Calculated properties

Within harmonic transition-state theory on r²SCAN+rVV10//rev-vdW-DF2, the reaction SiClCH3* → SiCH3* + Cl* on Si-terminated C54-TiSi2(111) (remark: the same calculation in rev-vdW-DF2 missed its lab check on barriers) is found to have a log10 of the forward rate constant in s⁻¹ (200 °C) of 7.4, a log10 of the forward rate constant in s⁻¹ (300 °C) of 8.4, a log10 of the forward rate constant in s⁻¹ (400 °C) of 9.1 and a log10 of the backward rate constant in s⁻¹ (300 °C, per site at unit coverages) of 9.7.
the loss of one H atom from adsorbed AlH₂F to the Mo(110) surface, leaving AlHF* and H* was studied in RPBE//rev-vdW-DF2 (remark: this method puts whole depositions too far uphill), where its reaction energy (each species adsorbed separately) equals -0.11 eV.
AlH2 adsorbed on Pt(111) was studied in optB88-vdW//rev-vdW-DF2 (remark: the same calculation in rev-vdW-DF2 missed its lab check; a bond is so stretched that an adsorbate may be little more than its pieces), where its formation energy (against Al(s) and H2(g)) equals -2.00 eV.
[Al(C₂H₅O₇P₂)(OH)(H₂O)₃]⁻(aq) (octahedral, singlet, ligand bound by 2 phosphoryl O, protonated at alcohol O and phosphoryl O; ligand, in any protonation state: 1-hydroxyethane-1,1-diphosphonate) was studied in B3LYP-D4/C-PCM with no outer waters, where its shortest bond length from Al to the ligand's phosphoryl O equals 1.854 Å, its longest bond length from Al to the ligand's phosphoryl O equals 1.874 Å, its bond length from Al to hydroxide equals 1.834 Å, its shortest bond length from Al to water equals 1.968 Å and its longest bond length from Al to water equals 1.994 Å.
Within DFT-HSE06, interstitial O in amorphous In-Ga-Zn oxide (In:Ga:Zn = 3:1:2) (at a site where it rests at charge 0 as a peroxide ion, with O bonded to In at 2.15 Å, In at 2.17 Å, and O bonded to Zn at 2.00 Å, In at 2.26 Å) (remark: a learned potential made the glass; not checked against measurements, and a related check on crystals missed; a single hole may be bound too weakly; one site in one model) is found to have an effective correlation energy U of -0.52 eV.
gaseous Ru(tfac)2 (tfac: trifluoroacetylacetonato) was studied in ωB97M-V//PBE0-D3(BJ), where its ground-state spin multiplicity equals 3.
A Zn atom (bonded to 4 O; 3.63 Å from the defect) at interstitial H (charge -1; as a hydroxyl; nearest metals Zn at 2.2 Å, Zn at 2.4 Å, Zn at 2.4 Å, Zn at 2.4 Å and Zn at 2.4 Å) in amorphous In-Zn-O with In:Zn = 1:3 was studied in DFT-r2SCAN (remark: not checked against measurements; a learned potential made the glass; it may ionize in a larger cell; metals trap two of the electrons, and in HSE06 such forms are almost never as stable as charge +1; without the cell's charged background, about 0.2 eV higher per unit of positive charge; with the core hole its sign may differ), where its initial-state Zn 1s binding-energy shift (relative to its element's mean in the defect-free film) equals -0.13 eV and its initial-state Zn 1s binding-energy shift (relative to the same atom without the defect) equals 0.25 eV.
Within DFT-r2SCAN, a Zn atom (neighbours O at 1.89, 1.96 and 2.16 Å; H at 1.69 Å; nearest metal Ga at 2.64 Å; 1.69 Å from the defect) at an O vacancy holding one H (charge 0; as H on metal; the missing O was bonded to 2 In, 1 Ga and 1 Zn; nearest metals Zn at 2.1 Å, In at 2.2 Å, In at 2.2 Å, Ga at 2.2 Å and Zn at 3.4 Å) in amorphous In-Ga-Zn oxide (In:Ga:Zn = 2:1:3) (remark: not checked against measurements; a learned potential made the glass; the isotropic part lacks core polarization; this form is never the stable one in HSE06) is found to have an isotropic ⁶⁷Zn hyperfine coupling of 41.9 MHz, a principal ⁶⁷Zn hyperfine value (smallest in size) of 37.8 MHz, a principal ⁶⁷Zn hyperfine value (middle in size) of 39.4 MHz and a principal ⁶⁷Zn hyperfine value (largest in size) of 48.6 MHz.
Within transition-state theory on ωB97M(2)//PBE0-D3(BJ), the gas-phase reaction SnMe(NMe2)3 + H2O → SnMe(NMe2)2(OH) + HNMe2 (remark: not checked against measurements; the barrier from the reactants' complex may be much higher) is found to have a log10 of the rate per molecule in s⁻¹ under 100 Pa of the co-reactant (200 °C) of 1.5, a log10 of the rate per molecule in s⁻¹ under 100 Pa of the co-reactant (300 °C) of 1.6 and a log10 of the rate per molecule in s⁻¹ under 100 Pa of the co-reactant (400 °C) of 1.8.
the gas-phase dissociative ionization e⁻ + GaCl2(NHtBu) → GaCl(NHtBu) + Cl⁺ + 2 e⁻ was studied in ωB97M-V//ωB97X-D3(BJ) (remark: not checked against measurements), where its thermochemical threshold energy at 0 K equals 17.33 eV.
Within r²SCAN with HSE06 band edges + a polaron self-interaction correction, Naᵢ in HZO in P-1, triclinic (chemically ordered alloy) (remark: a lower state may be missing; the host's gap may be too narrow) is found to have a transition level above valence band (+1/0) of 4.90 eV and a transition level below conduction band (+1/0) of 0.48 eV.
an extra F atom in amorphous Ta36Si14N50 (mean over cells, without zero-point energy) was studied in PBEsol on rescaled r²SCAN geometries (remark: not checked against measurements; a cell of the glass isn't fully settled; a learned potential made the glass), where its solution energy at the most stable site (per atom, from F2 gas) equals -3.75 eV.
Within scalar-relativistic r²SCAN, the isolated neutral He–Ni diatomic system (lowest electronic state found, positive when Ni carries the partial positive charge) is found to have a dipole moment (0.6 Å apart) of 2.11 D, a dipole moment (0.7 Å apart) of 1.99 D, a dipole moment (0.8 Å apart) of 1.77 D, a dipole moment (0.9 Å apart) of 1.51 D, a dipole moment (1 Å apart) of 1.23 D and a dipole moment (1.1 Å apart) of 0.96 D.
atomic F adsorbed on Ni-terminated δ-Ni2Si(100) (axes b < a < c) was studied in r²SCAN+rVV10//rev-vdW-DF2 (remark: the same calculation in rev-vdW-DF2 missed its lab check), where its adsorption energy (negative if bound) equals -4.58 eV and its formation energy (against HF(g) and H2(g)) equals -0.91 eV.
an extra Co atom in porous OSG (SiCOH) with CH3:Si = 2:3 (charge +1 e, most stable site in each amorphous cell, cell-averaged) was studied in DFT-r2SCAN (remark: the glass is a bond-switching model), where its Bader charge of Co equals 0.80 e and its net spin moment equals 2 μB.
Tris(dimethylamino)silane adsorbed on clean W(110) (lateral cell area 1.13 nm², under 10 Pa of gas) was studied in transition-state theory on r²SCAN+rVV10, where its log10 of the equilibrium fractional coverage by the intact molecule, ignoring reactions (250 °C) equals 0.0.